Computed values

Ni substituting for Al at the Σ5 (310)[001] symmetric tilt grain boundary in CsCl-type RuAl, 1.18 solute atoms per nm² | RPBE (remark: not checked against measurements) | E_seg at the most stable site vs. the same site type in bulk RuAl (negative if bound): -0.62 eV